Simulation summary

Li$_3$SrMg$_4$Pt$_2$ in R-3m | DFT (r2SCAN) | highest vibration at Γ, without the longitudinal shift 390 cm⁻¹ | lowest optical vibration 52 cm⁻¹ | frequency of Sr in step with its own copies 85 cm⁻¹